Q: What does DFT (PBEsol) give for AlN<sub>4</sub>Sc<sub>3</sub> [P-43m]?
A: The maximum zone-centre vibrational frequency of the computational cell is 627.6 cm^-1 and the mixing enthalpy with respect to F-43m AlN and F-43m ScN is 70.86 meV per atom.

Task: estimate the HSE06 hybrid DFT result for a Mn<sub>Li</sub> center in HLi [I4/mmm] (1-in-27 doping, with -1% equibiaxial strain parallel to (001)).
Answer: computed E<sub>gap</sub> (HOMO-LUMO) 2.261 eV

Q: What does DFT (PBE) give for the (010) surface of HfZr5N6 [C2/m] (14.5 Å film) (remark: doubtful: it includes the strain energy of another functional's geometry)?
A: The γ<sub>surf</sub> is 2.53 J/m².

Q: What does DFT-LDA give for Ru2Rh [C2/c]?
A: The shortest nearest-neighbor distance is 2.613 Å.

Task: estimate the HSE06@PBE result for AlAs<sub>4</sub>Ga<sub>3</sub>(010) [Cm] (6.1 Å slab).
Answer: VBM depth below vacuum 5.48 eV

Task: estimate the DFT (PBEsol) result for a Bi<sub>Sn</sub> center (next to 4 S and 2 Se) in S<sub>3</sub>SeSn<sub>2</sub> [Ima2] (1 of 8 replaced) (remark: doubtful: it includes the strain energy of another functional's geometry).
Answer: substitution energy 1.02 eV

Q: What does HSE06 hybrid DFT give for rock salt PbSe?
A: The computed min. direct gap is 0.846 eV.
Measurements on it find a smallest direct gap of 0.29 eV (rocksalt, 300 K, direct).

Task: estimate the r²SCAN+rVV10 result for a S<sub>N</sub> center in CNNbZr [R3m] (25% S substitution).
Answer: mean density of states in a window of roughly ±0.4 eV centred on E<sub>F</sub> 0.224 states/eV per atom

Q: What does PBE+U give for defect stannite Ga<sub>2</sub>S<sub>4</sub>Zn(101) (14.0 Å slab) (remark: doubtful: it includes the strain energy of another functional's geometry)?
A: The γ<sub>surf</sub> is 0.51 J/m².

Task: estimate the DFT (PBE) result for a neutral Ca-on-Mg antisite in CaMg3O8 [R-3] (24-atom cell, from the pure elements) (remark: doubtful: it includes the strain energy of another functional's geometry).
Answer: formation energy 0.39 eV

Q: What does DFT (PBE) give for Pd<sub>2</sub>Rh(100) [C2/m] (6.7 Å slab)?
A: The work function φ is 5.22 eV.

Q: What does DFT-LDA give for AlGeLa(110) [I4<sub>1</sub>md] (6.2 Å slab)?
A: The mean density of states in a window of roughly ±0.2 eV centred on E<sub>F</sub> is 0.427 states/eV per atom.

Task: estimate the optB88-vdW result for N<sub>3</sub>NbTa<sub>2</sub> [P-6].
Answer: computed energy band gap 0.00 eV

Q: What does WC give for the (11-20) surface of Al2PSb [R3m] (8.2 Å film)?
A: The E<sub>vac</sub> − E<sub>CBM</sub> is 4.16 eV.

Q: What does PBE+D3(BJ) give for a V<sub>Se</sub>[0] center (3-fold site) in Sb<sub>2</sub>Se<sub>2</sub>Te [R3m] (biaxially strained by +3% in the (0001) plane, cell of 35 atoms)?
A: The computed E<sub>gap</sub> (HOMO-LUMO) is 0.096 eV.

Q: What does DFT (PBE) give for FeSe(10-10) [P6<sub>3</sub>mc] (13.5 Å slab) (remark: not the ground state)?
A: The mean density of states in a window of roughly ±0.2 eV centred on E<sub>F</sub> is 1.123 states/eV per atom, the spin polarization near E<sub>F</sub> is -40.25 % and the largest local spin magnetic moment μ<sub>spin</sub> is 2.960 μB.

Q: What does DFT (PBEsol) give for AlAsInP(11-20) [P3m1] (6.1 Å slab)?
A: The γ<sub>surf</sub> is 0.65 J/m².

Task: estimate the HSE03 result for AsIn(001) [Pa-3] (7.5 Å slab) (remark: doubtful: the cells may differ in a second way, such as a distortion that only some of them made, so their differences needn't come from the stated change).
Answer: VBM depth below vacuum 5.41 eV
Experimentally, AsIn (F-43m) has an ionisation energy of 5.3 eV (photoemission threshold).

Task: estimate the PET-OMat-S (machine-learned potential) result for Al<sub>2</sub>NiPt [P2<sub>1</sub>].
Answer: Voigt–Reuss–Hill shear modulus 77.55 GPa, isotropic Young's modulus in the Voigt–Reuss–Hill (VRH) scheme 201.1 GPa, Poisson's ratio (Hill) 0.297, aggregate compressional wave velocity V<sub>P</sub> 5.359 km s⁻¹, S-wave velocity of the polycrystalline material 2.881 km s⁻¹ and θ<sub>D</sub> from the mean sound velocity 400.5 K

Task: estimate the DFT-LDA result for a V<sub>S</sub>[0] center (site 3 of 3) in CdS<sub>3</sub>SeZn<sub>3</sub> [Cm] (biaxial ε<sub>∥</sub> = +1.6%, (001) plane in the ordered lattice's basis, cell size 32 atoms, μ<sub>i</sub> at pure-element values) (remark: doubtful: it includes the strain energy of another functional's geometry).
Answer: formation energy 3.76 eV

Task: estimate the DFT (PBEsol) result for a N<sub>O</sub> center in MgO<sub>2</sub>Zn [R-3m] (1 of 14 replaced).
Answer: unit cell dimension a 3.013 Å, c-axis lattice parameter 14.61 Å, mean dopant-site bond length (CN = 6) 2.109 Å and volume change per atom 0.466 %

Task: estimate the PBE+D3 result for In6Se5S [Cm].
Answer: hole conductivity effective mass (directional harmonic mean) 0.114 mₑ

Task: estimate the HSE06@PBE result for Al<sub>2</sub>GaP<sub>3</sub> [Imm2].
Answer: computed min. direct gap 2.633 eV

Task: estimate the DFT (PBE) result for GePt<sub>2</sub>Si [Pmc2<sub>1</sub>].
Answer: enthalpy of formation -0.55 eV/atom